Calculated properties

* PbSr<sub>7</sub>O<sub>8</sub> (space group Fm-3m): rev-vdW-DF2 (remark: doubtful: the cell and its end members may not have kept one structure) energy relative to the composition-weighted average of PbO and SrO in their Pbcm forms -0.447 meV/atom